Computed values

gas-phase ligand-exchange reaction SiHF3 + BH3 → SiH2F2 + BH2F; ωB97X-D3(BJ); length of the reacting Si–F bond in the first reactant: 1.58 angstrom; Si-F Mayer BO (reacting bond, reactant 1): 1.16; q_Hirshfeld(Si) in the first reactant: 0.61 e; B–H interatomic distance for the bond undergoing reaction in the second reactant: 1.20 angstrom; Mayer bond order of the reacting B-H bond in the second reactant: 0.98; Hirshfeld charge at the B center of the second reactant: 0.18 e